Computed values

[r2SCAN] rhombohedral CaMgZr2N4(01-15) (space group R-3m, no. 166): surface energy per unit area = 1.48 J/m²
[r2SCAN] ScAu2Al (space group Fm-3m), (110) surface: surface energy per unit area = 1.19 J/m²
[r2SCAN] PbTi13N13 (space group P4/nmm), (001) surface: surface energy per unit area = 0.35 J/m²
[r2SCAN+U] rhombohedral Ni2FeOsO6(10-17) (space group R3, no. 146) (remark: may be polar): surface energy per unit area = 1.38 J/m²
[PBEsol] tetragonal Fe2Ni(103) (space group I4/mmm, no. 139): surface energy per unit area = 2.61 J/m²
[r2SCAN] kesterite copper zinc germanium sulfide(100): surface energy per unit area = 0.75 J/m²
[r2SCAN] tetragonal NbMoMnB2(110) (space group P4/mbm, no. 127): surface energy per unit area = 3.18 J/m²
[r2SCAN] orthorhombic Li2Fe2Ru2O9(100) (space group Pbcn, no. 60): surface energy per unit area = 1.05 J/m²
[r2SCAN] In13P11S3 (space group P3), (10-10) surface: surface energy per unit area = 0.61 J/m²
[r2SCAN] trigonal Mg2NbN3(0001) (space group P-3m1, no. 164): surface energy per unit area = 1.58 J/m²
[r2SCAN] rhombohedral Mn3CoSi4(2-1-13) (space group R3, no. 146): surface energy per unit area = 1.94 J/m²
[r2SCAN+rVV10] orthorhombic antimony arsenide(100) (space group Pnma, no. 62): surface energy per unit area = 0.25 J/m²
[r2SCAN] rhombohedral Cu3Sc5S4(01-18) (space group R-3m, no. 166) (remark: perhaps lowered by a distortion): surface energy per unit area = 0.75 J/m²
[r2SCAN] orthorhombic Mn2Co3Al(001) (space group Cmmm, no. 65): surface energy per unit area = 2.33 J/m²
[r2SCAN] Ag6SnF12 (space group R-3), (0001) surface: surface energy per unit area = 0.22 J/m²
[PBEsol] cubic TiW2Co(110) (space group Fm-3m, no. 225): surface energy per unit area = 2.62 J/m²